Calculated properties

| compound | space group | case | theory | iron–oxygen distance for the 2 closest oxygen neighbors [Å] | Fe–O bond-stretching stiffness for each of the 2 O atoms closest to Fe [eV/Å²] | iron–oxygen separation for the 3rd to 4th closest neighbouring oxygen atoms [Å] | radial force constant per pair for the 3rd to 4th shortest Fe–O distances [eV/Å²] | iron–hafnium distance for the 2 closest hafnium neighbors [Å] | Fe–Hf bond-stretching stiffness for each of the 2 Hf atoms closest to Fe [eV/Å²] |
|---|---|---|---|---|---|---|---|---|---|
| monoclinic hafnium oxide | P2₁/c | interstitial Fe atom, net charge: +3, number of unpaired electrons: 3 | DFT-r2SCAN | 1.81 | 13.8 | 1.86 | 11.9 | 2.56 | 8.6 |